- MnNiSeS3 (space group Cm): GAM computed band gap 0.0 eV
- Sc5Ge3 (space group P63/mcm): HISS density of states within about 0.4 eV of the Fermi level 0.402 states/eV per atom
- BeZnSn2As4 (space group I-42m), neutral Sn vacancy, 32-atom cell: r2SCAN meta-GGA mean outward shift of the defect site's first shell of neighbours -0.136 Å, largest shift of a host atom 0.139 Å
- cadmium telluride (space group Pnma), (001) surface, 11.5 Å film: MGGAC ionization energy 6.1 eV; vs measured: CdTe (F-43m): ionisation energy 5.9 eV (sum of gap and electron affinity)